In₂Ba₂O₅ (C2/m, #12), (001)-oriented surface, film 11.9 angstroms in thickness / optB86b-vdW / CBM depth below vacuum: 3.71 eV
ZrTeHI (R3m, #160) / r2SCAN-L / calculated band gap: 1.42 eV